Computed values

Ho<sub>3</sub>Er<sub>3</sub>Ta<sub>4</sub>B<sub>20</sub> [P6/mmm, No. 191] was studied in DFT-LDA, where its bulk modulus B equals 242 GPa. Cu at infinite dilution in ScZr<sub>3</sub>N<sub>4</sub> [Pm-3m, No. 221] was studied in r²SCAN, where its Cu solution enthalpy equals 1.04 eV, its enthalpy of solution of Cu at saturation equals 1.04 eV, its Cu solute misfit volume ΔV equals -0.4 Å3 and its enthalpy of solution at saturation relative to that from the pure element equals 0.00 eV. Within r²SCAN, CuAl<sub>3</sub>PN<sub>5</sub> [P2<sub>1</sub>, No. 4] is found to have an average volume per atom of 10.1 A^3/atom. A neutral N vacancy (V<sub>N</sub>) in Er<sub>3</sub>ZnN [Pnma, No. 62] (N-rich conditions) was studied in r²SCAN, where its defect formation energy equals 4.74 eV. MgNb<sub>2</sub>O<sub>6</sub> [P-31m, No. 162] was studied in r²SCAN, where its magnetization M equals 0.00 μ_B/atom. LiRa<sub>2</sub>BiSe [P6<sub>3</sub>/mmc, No. 194] was studied in r2SCAN+rVV10, where its magnetization M equals 0.00 μ_B/atom. Ni<sub>2</sub>Pd<sub>4</sub>AlSi<sub>5</sub> [Pmc2<sub>1</sub>, No. 26] was studied in r²SCAN, where its average volume per atom equals 13.9 A^3/atom. Ba<sub>7</sub>Cu<sub>4</sub>PdIr<sub>4</sub>O<sub>24</sub> [Cmm2, No. 35] was studied in r2SCAN+U, where its heat of formation equals -1.68 eV per atom.